Simulation summary

r²SCAN on HSE06 geometries run on AlN (aluminium nitride), (Hf(Al) + Ca(Al)) complex, charge +1, spin 1/2, about C1 symmetry, nucleus: Al with 4 N at 1.85 to 1.90 Å, 1.9 Å from the atom with the most spin, the lower in isotropic coupling's size of 2 such finished: quadrupole coupling eQVzz/h of ²⁷Al = 5.31 MHz, net spin on the atom (in its Voronoi cell) = -0.006 electrons
PBEsol on HSE06 geometries run on alpha-aluminium oxide (space group R-3c), (Si(Al) + Ca(Al)) complex, charge +1, spin 1/2, about C1 symmetry, nucleus: Al with 6 O at 1.85 to 1.99 Å, 1.87 Å from the atom with the most spin finished: quadrupole coupling eQVzz/h of ²⁷Al = -1.43 MHz, net spin on the atom (in its Voronoi cell) = -0.003 electrons